DFT results

r2SCAN+U+rVV10 predicts that MnZnCl₆ (space group P3̄1m) has a Zn 3d orbital occupancy per atom of 10, a VBM-referenced center of mass of the occupied Zn 3d partial DOS of -5.21 eV, a Mn 3d orbital occupancy per atom of 5.0, a VBM-referenced center of mass of the occupied Mn 3d partial DOS of -4.01 eV, a Cl 3p orbital occupancy per atom of 5.4 and a VBM-referenced center of mass of the occupied Cl 3p partial DOS of -1.88 eV.
r²SCAN predicts that GaMg₂YGe₂ (space group Pmc2₁) has a Ge 4s orbital occupancy per atom of 1.5, a centroid of the occupied Ge 4s PDOS (EF = 0) of -8.83 eV, a Ge 4p orbital occupancy per atom of 3.5 and a centroid of the occupied Ge 4p PDOS (EF = 0) of -3.02 eV.
r2SCAN+rVV10 predicts that Pt2SbTe (space group R3m) has a Te 5s orbital occupancy per atom of 1.9, a centroid of the occupied Te 5s PDOS (EF = 0) of -11.90 eV, a Te 5p orbital occupancy per atom of 4.0 and a centroid of the occupied Te 5p PDOS (EF = 0) of -3.88 eV.
r²SCAN gives Pd4Cu5Au2 (space group C2/m) a Pd 4d orbital occupancy per atom of 9.5, a centroid of the occupied Pd 4d PDOS (EF = 0) of -2.60 eV, a Cu 3d orbital occupancy per atom of 9.8, a centroid of the occupied Cu 3d PDOS (EF = 0) of -2.33 eV, an Au 5d orbital occupancy per atom of 9.7 and a centroid of the occupied Au 5d PDOS (EF = 0) of -4.73 eV.
r²SCAN predicts that La2Pd2Au (space group Cmmm) has a La 5d orbital occupancy per atom of 2.1, a centroid of the occupied La 5d PDOS (EF = 0) of -2.50 eV, a La 4f orbital occupancy per atom of 0.2, a centroid of the occupied La 4f PDOS (EF = 0) of -2.43 eV, a Pd 4d orbital occupancy per atom of 9.2 and a centroid of the occupied Pd 4d PDOS (EF = 0) of -3.32 eV.
r2SCAN+rVV10 gives PtSe2Br2 (space group C2/m) a Pt 5d orbital occupancy per atom of 8.4, a VBM-referenced center of mass of the occupied Pt 5d partial DOS of -4.07 eV, a Se 4p orbital occupancy per atom of 4.0, a VBM-referenced center of mass of the occupied Se 4p partial DOS of -3.87 eV, a Br 4p orbital occupancy per atom of 5.3 and a VBM-referenced center of mass of the occupied Br 4p partial DOS of -2.20 eV.
r²SCAN predicts that Li3Ce3MnSe8 (space group R-3m) has a Ce 5d orbital occupancy per atom of 1.9, a Ce 4f orbital occupancy per atom of 1.1, a centroid of the occupied Ce 4f PDOS (EF = 0) of -0.54 eV, a Mn 3d orbital occupancy per atom of 5.3, a centroid of the occupied Mn 3d PDOS (EF = 0) of -3.34 eV and a Se 4p orbital occupancy per atom of 4.7.
r²SCAN predicts that PdNi₂B (space group Cmcm) has a Ni 3d orbital occupancy per atom of 8.8, a centroid of the occupied Ni 3d PDOS (EF = 0) of -1.97 eV, a Pd 4d orbital occupancy per atom of 9.2, a centroid of the occupied Pd 4d PDOS (EF = 0) of -3.51 eV, a B 2p orbital occupancy per atom of 2.7 and a centroid of the occupied B 2p PDOS (EF = 0) of -4.80 eV.
r²SCAN predicts that In₂Mg₃Ba (space group P6₃/mmc) has a Ba 5p orbital occupancy per atom of 6.0, a centroid of the occupied Ba 5p PDOS (EF = 0) of -13.85 eV, an In 5s orbital occupancy per atom of 1.7, a centroid of the occupied In 5s PDOS (EF = 0) of -5.41 eV, an In 5p orbital occupancy per atom of 3.4 and a centroid of the occupied In 5p PDOS (EF = 0) of -1.71 eV.
r2SCAN+rVV10 predicts that AuCsBr₄ (space group P2₁/c) has a Cs 5p orbital occupancy per atom of 6.0, a VBM-referenced center of mass of the occupied Cs 5p partial DOS of -6.31 eV, an Au 5d orbital occupancy per atom of 9.2, a VBM-referenced center of mass of the occupied Au 5d partial DOS of -3.66 eV, a Br 4p orbital occupancy per atom of 5.4 and a VBM-referenced center of mass of the occupied Br 4p partial DOS of -1.31 eV.
r2SCAN+rVV10 gives Cs2AgU2S6 (space group C2/m) a Cs 5p orbital occupancy per atom of 6.0, a VBM-referenced center of mass of the occupied Cs 5p partial DOS of -9.16 eV, an Ag 4d orbital occupancy per atom of 9.9, a VBM-referenced center of mass of the occupied Ag 4d partial DOS of -3.56 eV, a U 6d orbital occupancy per atom of 2.5 and a U 5f orbital occupancy per atom of 2.8.
r²SCAN predicts that Pd₆La₂BAs (space group R3̄m) has a B 2p orbital occupancy per atom of 2.5, a centroid of the occupied B 2p PDOS (EF = 0) of -4.42 eV, an As 4s orbital occupancy per atom of 1.5, a centroid of the occupied As 4s PDOS (EF = 0) of -11.79 eV, an As 4p orbital occupancy per atom of 3.8 and a centroid of the occupied As 4p PDOS (EF = 0) of -3.66 eV.
r²SCAN predicts that NbNi14Al (space group P4/mmm) has a Nb 4d orbital occupancy per atom of 4.4, a centroid of the occupied Nb 4d PDOS (EF = 0) of -3.56 eV, a Ni 3d orbital occupancy per atom of 8.8, a centroid of the occupied Ni 3d PDOS (EF = 0) of -2.23 eV, an Al 3p orbital occupancy per atom of 2.6 and a centroid of the occupied Al 3p PDOS (EF = 0) of -4.35 eV.
r2SCAN+rVV10 predicts that Bi₃SnSb₄ (space group Amm2) has a Bi 6p orbital occupancy per atom of 2.9, a centroid of the occupied Bi 6p PDOS (EF = 0) of -3.07 eV, a Sb 5s orbital occupancy per atom of 1.7, a centroid of the occupied Sb 5s PDOS (EF = 0) of -8.97 eV, a Sb 5p orbital occupancy per atom of 3.3 and a centroid of the occupied Sb 5p PDOS (EF = 0) of -2.59 eV.
r2SCAN+rVV10 predicts that YBaSe₂ (space group R3m) has a Ba 5p orbital occupancy per atom of 6.0, a centroid of the occupied Ba 5p PDOS (EF = 0) of -14.57 eV, an Y 4d orbital occupancy per atom of 2.0, a Se 4p orbital occupancy per atom of 5.0 and a centroid of the occupied Se 4p PDOS (EF = 0) of -4.32 eV.
r²SCAN predicts that Rh₇Sc₃As₄ (space group C2/m) has an As 4p orbital occupancy per atom of 3.6 and a centroid of the occupied As 4p PDOS (EF = 0) of -5.00 eV.